Computed values

ordered In₀.₅Ga₀.₅P₀.₅As₀.₅ (Pmm2), (001) in-plane biaxial strain of -1.6% by HSE06 hybrid DFT => cell volume per atom 23.8 Å³ per atom